DFT results

Compound	Case	Theory	Remark	Result
InGaZnO4 in the amorphous state	O atom (bonded to 1 In, 1 Ga and 1 Zn; to 1 In and 2 Ga without the defect; 3.98 Å from the defect) at an O vacancy (charge +2; the missing O was bonded to 1 Ga and 2 Zn; nearest metals Zn at 2.2 Å, Ga at 2.5 Å, Zn at 2.8 Å, Ga at 3.1 Å and Ga at 3.5 Å)	LAK on r²SCAN geometries	such values missed their lab check; a learned potential made the glass	nuclear quadrupole coupling constant C_Q of ¹⁷O 4.84 MHz
gas-phase reaction HfCp(NMe2)3 + H2O → Hf(NMe2)3(OH) + CpH	-	transition-state theory on r²SCAN-D4//PBE0-D3(BJ)	not checked against measurements; the barrier from the reactants' complex may be much higher	log10 of the pseudo-first-order rate coefficient (s⁻¹) at 200 °C under 100 Pa of the co-reactant -3.2; log10 of the pseudo-first-order rate coefficient (s⁻¹) at 300 °C under 100 Pa of the co-reactant -2.3; log10 of the pseudo-first-order rate coefficient (s⁻¹) at 400 °C under 100 Pa of the co-reactant -1.6